When PdAu in Pm-3m is calculated with r2SCAN, the elastic constant C11 is 173 GPa, the elastic constant C12 is 162 GPa and the elastic constant C44 is 85.9 GPa.